Simulation summary

compound & space group & system & experimental value & theory & result \\
\hline
CuIrNi2Al4 & Pmm2 & - & - & r²SCAN & density 7.990 g cm⁻³; average nearest-neighbor distance 2.488 Å; unit-cell edge length a 2.920 Å; b-axis lattice constant 4.140 Å; c 8.270 Å; mean distance d$_{avg}$ of the 14 nearest atoms from the Cu site 2.716 Å \\
antiperovskite InNTi$_{3}$ & - & under uniaxial strain of -1.6% in the [001] direction & unstrained InNTi3 (cubic, Pm-3m): density 6.15 g/cm³ (X-ray density) & r²SCAN & density 6.145 g cm⁻³; average nearest-neighbor distance 2.260 Å; distance from indium to the closest atom in its first coordination shell 2.951 Å; largest In–ligand distance in the first coordination shell 2.989 Å; avg. transverse strain ε$_{T}$ 0.931 % \\
C$_{2}$SnV$_{4}$Zn & P-6m2 & - & - & r²SCAN & density 6.765 g cm⁻³; average nearest-neighbor distance 2.215 Å; unit-cell edge length a 2.999 Å; c 12.98 Å; mean distance d$_{avg}$ of the 3 nearest atoms from the V site 2.027 Å \\
ordered In$_{0.25}$Al$_{0.75}$As$_{0.5}$P$_{0.5}$ & Pm & - & - & r²SCAN & density 3.700 g cm⁻³; average nearest-neighbor distance 2.409 Å; unit-cell edge length a 5.677 Å; b-axis lattice constant 4.015 Å; c 8.023 Å; angle between the a and c axes of the conventional cell 90.11 deg \\
At$_{2}$Ba & P-3m1 & - & - & HSE06+D3 & density 5.496 g cm⁻³; average nearest-neighbor distance 3.536 Å; unit-cell edge length a 5.177 Å; c 7.256 Å; mean distance d$_{avg}$ of the 6 nearest atoms from the Ba site 3.536 Å \\
CuGeZn$_{2}$ & P6$_{3}$/mmc & - & - & r²SCAN & density 7.335 g cm⁻³; average nearest-neighbor distance 2.489 Å; unit-cell edge length a 4.181 Å; c 7.982 Å; mean distance d$_{avg}$ of the 11 nearest atoms from the Cu site 2.654 Å \\
VRhPtPd & P4mm & - & - & r²SCAN & density 13.29 g cm⁻³; average nearest-neighbor distance 2.632 Å; unit-cell edge length a 2.717 Å; c 7.707 Å; mean distance d$_{avg}$ of the 12 nearest atoms from the V site 2.651 Å \\
Cs2FeBrF6 & I4/mmm & spins alternating (101) planes & - & r²SCAN & density 4.363 g cm⁻³; average nearest-neighbor distance 2.143 Å \\
AlYZn & P6$_{3}$/mmc & - & - & r²SCAN & density 4.872 g cm⁻³; average nearest-neighbor distance 2.747 Å; unit-cell edge length a 4.439 Å; c 14.48 Å; mean distance d$_{avg}$ of the 3 nearest atoms from the Al site 2.564 Å \\
Hg2Cd4S2Te3Se & Cm & - & - & r²SCAN & density 6.165 g cm⁻³; average nearest-neighbor distance 2.658 Å; unit-cell edge length a 23.04 Å; b-axis lattice constant 4.442 Å; c 7.682 Å; angle between the a and c axes of the conventional cell 109.4 deg \\
CoPt$_{3}$ & P4/nmm & - & - & GGA-PBEsol & density 19.12 g cm⁻³; average nearest-neighbor distance 2.619 Å; unit-cell edge length a 2.714 Å; c 15.18 Å; mean distance d$_{avg}$ of the 12 nearest atoms from the Pt site 2.746 Å \\
PrRhSi & P4/nmm & - & - & GGA-PBEsol & density 7.906 g cm⁻³; average nearest-neighbor distance 2.628 Å; unit-cell edge length a 4.038 Å; c 7.004 Å; mean distance d$_{avg}$ of the 4 nearest atoms from the Rh site 2.426 Å \\